Simulation summary

With HSE06, we obtain for ZrSn7O16 (P1) (remark: doubtful: it includes the strain energy of another functional's geometry) an energy of mixing from ZrO2 and SnO2 in the Pbca structure of 4.801 meV/atom. Calculations on ZrSnO4 (P2_12_12_1, orthorhombic) with LDA (remark: doubtful: it includes the strain energy of another functional's geometry) yield an energy of mixing from ZrO2 and SnO2 in the Pbca structure of 17.57 meV/atom. Calculations on Zr5Sn3O16 (P1) with HSE06 (remark: doubtful: it includes the strain energy of another functional's geometry) yield an energy of mixing from ZrO2 and SnO2 in the Pbca structure of 12.28 meV/atom.